Simulation summary

With vdW-DF3-opt1, we obtain for NaAgLiRhH6 (F-43m) (remark: doubtful: the cell and its end members may not have kept one structure) an energy of mixing ΔE_mix (reference states: Na2LiRhH6 and Ag2LiRhH6, both in space group Fm-3m) of -7.942 meV per atom.